Computed values

Bi2AsS2 (C2/m, monoclinic) by r2SCAN's bands fitted to HSE06's (with spin-orbit coupling) -> HSE06+SOC band gap of the bands used 0.12 eV
ordered AgInTe1.5Se0.5 (C2, monoclinic), temperature: 900, bands: hse06, carriers: holes, doping: 19 by r2SCAN's bands fitted to HSE06's (with spin-orbit coupling) -> HSE06+SOC band gap of the bands used 0.76 eV
CsSbTeO6 (Imma), temperature: 300, bands: hse06, carriers: electrons, doping: 19 by r2SCAN's bands fitted to HSE06's (with spin-orbit coupling) -> HSE06+SOC band gap of the bands used 2.63 eV
HgTe4 (P3_121, trigonal), temperature: 300, bands: hse06, carriers: electrons, doping: 19 by r2SCAN's bands fitted to HSE06's (with spin-orbit coupling) -> HSE06+SOC band gap of the bands used 1.07 eV
alpha-germanium telluride, temperature: 600, bands: hse06, carriers: electrons, doping: 19 by r2SCAN's bands fitted to HSE06's (with spin-orbit coupling) -> HSE06+SOC band gap of the bands used 0.61 eV
rhombohedral GeSe (R3m), temperature: 600, bands: hse06, carriers: holes, doping: 19 by r2SCAN's bands fitted to HSE06's (with spin-orbit coupling) -> HSE06+SOC band gap of the bands used 0.59 eV
ordered Li3HfZr2.5Ti0.5Ni4In3Pb (Cm, monoclinic), temperature: 300, bands: hse06, carriers: electrons, doping: 19 by r2SCAN's bands fitted to HSE06's (with spin-orbit coupling) -> HSE06+SOC band gap of the bands used 0.62 eV
Pb7Bi4Te13 (P-1, triclinic), temperature: 600, bands: hse06, carriers: electrons, doping: 19 by r2SCAN's bands fitted to HSE06's (with spin-orbit coupling) -> HSE06+SOC band gap of the bands used 0.28 eV
Te2Se (P2/c, monoclinic), temperature: 300, bands: hse06, carriers: holes, doping: 19 by r2SCAN's bands fitted to HSE06's (with spin-orbit coupling) -> HSE06+SOC band gap of the bands used 1.18 eV
Tl2CdSiTe4 (I-42m, tetragonal), temperature: 600, bands: hse06, carriers: electrons, doping: 19 by r2SCAN's bands fitted to HSE06's (with spin-orbit coupling) -> HSE06+SOC band gap of the bands used 0.95 eV
Sc4C3 (I-43d) by r2SCAN's bands fitted to HSE06's (with spin-orbit coupling) -> HSE06+SOC band gap of the bands used 1.04 eV
Cu2ZnGeTe4 (Pc), temperature: 600, bands: hse06, carriers: holes, doping: 19 by r2SCAN's bands fitted to HSE06's (with spin-orbit coupling) -> HSE06+SOC band gap of the bands used 0.42 eV
orthorhombic perovskite sodium antimonate, temperature: 300, bands: hse06, carriers: electrons, doping: 19 by r2SCAN's bands fitted to HSE06's (with spin-orbit coupling) -> HSE06+SOC band gap of the bands used 3.03 eV
In2GaAlSiTe4 (P-3m1, trigonal) by r2SCAN's bands fitted to HSE06's (with spin-orbit coupling) -> HSE06+SOC band gap of the bands used 1.00 eV
Ca6CBi2 (Fm-3m, cubic), temperature: 900, bands: hse06, carriers: electrons, doping: 19 by r2SCAN's bands fitted to HSE06's (with spin-orbit coupling) -> HSE06+SOC band gap of the bands used 0.76 eV
ordered Mg0.5Zn0.5Sb2 (Pc, monoclinic), temperature: 900, bands: hse06, carriers: holes, doping: 19 by r2SCAN's bands fitted to HSE06's (with spin-orbit coupling) -> HSE06+SOC band gap of the bands used 1.25 eV
LiAg3Ni2O6 (C2/m), temperature: 600, bands: hse06, carriers: electrons, doping: 19 by r2SCAN's bands fitted to HSE06's (with spin-orbit coupling) -> HSE06+SOC band gap of the bands used 1.19 eV
Ag2HgSiTe4 (I-4), temperature: 600, bands: hse06, carriers: holes, doping: 19 by r2SCAN's bands fitted to HSE06's (with spin-orbit coupling) -> HSE06+SOC band gap of the bands used 0.88 eV
ZrSn2Se4 (Pbam, orthorhombic), temperature: 900, bands: hse06, carriers: electrons, doping: 19 by r2SCAN's bands fitted to HSE06's (with spin-orbit coupling) -> HSE06+SOC band gap of the bands used 0.99 eV
ordered Mg0.25Hg0.75As4 (P-1, triclinic) by r2SCAN's bands fitted to HSE06's (with spin-orbit coupling) -> HSE06+SOC band gap of the bands used 0.78 eV
Se5S (C2), temperature: 600, bands: hse06, carriers: holes, doping: 19 by r2SCAN's bands fitted to HSE06's (with spin-orbit coupling) -> HSE06+SOC band gap of the bands used 2.07 eV
GeSiBr (P-3m1, trigonal), temperature: 300, bands: hse06, carriers: electrons, doping: 19 by r2SCAN's bands fitted to HSE06's (with spin-orbit coupling) -> HSE06+SOC band gap of the bands used 1.55 eV
ordered Mg3As1.5P0.5 (P4_2/nmc, tetragonal) by r2SCAN's bands fitted to HSE06's (with spin-orbit coupling) -> HSE06+SOC band gap of the bands used 1.83 eV
K2AuP (Cmcm, orthorhombic), temperature: 600, bands: hse06, carriers: electrons, doping: 19 by r2SCAN's bands fitted to HSE06's (with spin-orbit coupling) -> HSE06+SOC band gap of the bands used 1.41 eV